Simulation summary

Sn2Cu5Ag4Sb (Cm) / r²SCAN / density of states N(E) averaged over approximately E_F ± 0.4 eV 0.266 states/eV per atom